Computed values

- gaseous RhO2, partial pressure 10 Pa in 100 Pa of N2: unimolecular rate theory on CCSD(T)//PBE0-D3(BJ) (remark: the same calculation in ωB97M-V missed its lab check on main-group rates; a large T1 diagnostic; the program warned about an electronic state) log10 of the total one-step unimolecular decomposition rate in s⁻¹ (100 °C) -45.7, log10 of the total one-step unimolecular decomposition rate in s⁻¹ (200 °C) -34.1, log10 of the total one-step unimolecular decomposition rate in s⁻¹ (300 °C) -26.5, log10 of the total one-step unimolecular decomposition rate in s⁻¹ (400 °C) -21.2